Within PBEsol ΔSCF on r2SCAN geometries, the scandium–fluorine complex (Sc_{Hf}–F_{O}) in hafnium zirconate (HfZrO4) (space group Pc) (polar orthorhombic phase, Hf and Zr in alternate (001) planes, charge 0, on the O site with 2 Hf at 2.04 to 2.13 Å and 1 Zr at 2.17 Å, atom: F with 1 Sc at 2.15 Å, 1 Hf at 2.25 Å, 1 Zr at 2.28 Å and 4 O at 2.49 to 2.76 Å, part of the defect) (remark: such values missed their lab check, which had only other elements) is found to have a core-level F 1s binding-energy shift (relative to F on O's site at charge +1) of -0.48 eV.

Si substituting for C at the Si-core 30° basal Shockley partial dislocation in carborundum (SiC) (space group P6_3mc) (4H polytype, Burgers vector 1/3⟨1-100⟩, line along ⟨11-20⟩, glide plane (0001), core structure: glide set, with its core atoms paired along the line, one defect per 12.3 Å of line) was studied in r2SCAN meta-GGA (remark: this method missed its lab check in Si), where its binding energy to the dislocation (positive if they attract, charge 0) equals 1.41 eV.

Zn migration by the interstitial mechanism in WC (space group P-6m2) was studied in r2SCAN meta-GGA (remark: not checked against measurements), where its migration barrier (within the (001) plane) equals 3.20 eV, its upper bound on the migration barrier (in all three dimensions) equals 5.67 eV and its solution energy at the highest saddle (against bulk Zn) equals 10.53 eV.

A freestanding 0.76-nm-thick (111)-oriented thin film of cobalt monosilicide (CoSi) (space group P2_13) (F-covered top face (3 atoms per nm², ordered), Co termination cut 0.71 Å above the next Si layer, opposite face unlike it, 12 atomic planes) was studied in PBEsol on rescaled r2SCAN geometries (remark: functionals differ widely on its moments), where its largest atomic magnetic moment equals 0.40 μB, its lowest atomic magnetic moment (negative if opposed to the largest) equals -0.09 μB and its net sum of the atomic magnetic moments (per 25-atom cell) equals 0.69 μB.

Within rev-vdW-DF2, the reaction Ru(Me-amd)2(CO)2* + O* → Ru(CH3NC(CH3)NCH2)(Me-amd)(CO)2* + OH* on Ru(0001) (Me-amd: N,N'-dimethylacetamidinate) (remark: this method puts whole depositions too far uphill) is found to have a reaction energy (each species adsorbed separately) of 0.25 eV.

Within a mean-field microkinetic model on rev-vdW-DF2 (worse than guessing on published processes), thermal ALD of CuAl2 on Al/Cu-terminated θ-CuAl2(101) from Cu(hfac)(vtms), then Al(CH3)2Cl, then H2 (doses: 10 Pa for 2 s then 100 Pa for 10 s then 100 Pa for 10 s, with 5 s purges, hfac: hexafluoroacetylacetonate, vtms: vinyltrimethylsilane, SiC5H12) (remark: this model missed its lab check; the precursor already loosens a ligand as it lands; the model has no sink for the precursor's carbon, so any that stays limits growth; some by-products' volatility is assumed; saturation is unsure, as dense layers rebuild the surface; no growth of CuAl2, with solid C favoured; that may be false, as this functional puts deposition too far uphill) is found to have a net Al growth per cycle (100 °C) of 0.00 atoms/nm², a net Cu growth per cycle (100 °C) of 0.00 atoms/nm², a net Al growth per cycle (200 °C) of 0.00 atoms/nm² and a net Cu growth per cycle (200 °C) of 0.00 atoms/nm².

diamond(100)-(2×1), with one H on each dimer atom, after replacing 7.9 H per nm² by F (1.01 nm² cell) was studied in RPBE//r2SCAN+rVV10 (remark: r2SCAN+rVV10 missed its lab check on level shifts), where its shift of the vacuum level from the unmodified surface (against the potential deep in the slab) equals 2.25 eV.

Within transition-state theory with Eckart tunneling on CCSD(T)//ωB97X-D3(BJ), the vapor-phase ligand metathesis of Al(CH3)2Cl with TiCl4 giving Al(CH3)Cl2 and Ti(CH3)Cl3 (remark: not checked against measurements; part of the path wasn't followed, so the barrier may be higher; overstated, as the saddle lies below the reactants; its basis overbinds saddles with such heavy atoms, so the barrier is probably too low) is found to have a log10 of the rate constant in cm³ molecule⁻¹ s⁻¹ (100 °C, high-pressure limit) of -15.4, a log10 of the rate constant in cm³ molecule⁻¹ s⁻¹ (200 °C, high-pressure limit) of -15.3, a log10 of the rate constant in cm³ molecule⁻¹ s⁻¹ (300 °C, high-pressure limit) of -15.1 and a log10 of the rate constant in cm³ molecule⁻¹ s⁻¹ (400 °C, high-pressure limit) of -15.0.

C_{i} migration in wolfram (W) (space group Pm-3n) (rate-limiting transition state for 3D diffusion, C adjacent to 5 W) was studied in r2SCAN meta-GGA, where its vibrational energy ħω of C in the fixed host (lower of two modes across the path) equals 61 meV and its vibrational energy ħω of C in the fixed host (higher of two modes across the path) equals 111 meV.

the TS of Zr–O bond cleavage by OH⁻ in water, for the Zr(OH)F2–OZr(OH)3 cluster model of ZrO2 (3 further explicit waters, etchant at 1 mol/L, hydrolysis; at this point: Zr-O breaks) was studied in ωB97M-V/SMD//B3LYP-D4, where its Zr-O Wiberg bond order (bond to the leaving group) equals 0.07, its intrinsic atomic orbital charge on the central Zr equals 1.85 e and its intrinsic atomic orbital charge on the leaving O equals -0.88 e.

a single oxygen vacancy with an added NH unit near the amorphous SiO2/amorphous InGaZnO4 heterointerface (a-InGaZnO4 side of interface 1, d = 2.2 Å) was studied in TASK (remark: one site in one model; the glass itself may hold the carrier; the passivant doesn't stay bonded at the defect; includes a wider rearrangement of the stack; an unsure charge correction; the same calculation in HSE06 missed its lab check), where its transition level above valence band of amorphous InGaZnO4 (+5/0) equals 0.67 eV.

Hafnium atoms randomly occupying scandium lattice sites in scandium trialuminide (Al3Sc) (space group Pm-3m) (c = 2.9/100 per lattice site, or 12% relative to Sc sites only, static ions, directional average) was studied in r2SCAN + Kubo-Greenwood on PBEsol geometries (remark: over 15% unsure, as the sampled cells differ; the extrapolation to zero broadening is over 20% unsure), where its residual resistivity equals 3.5 μΩ cm and its residual resistivity per defect concentration equals 1.2 μΩ cm per % of sites.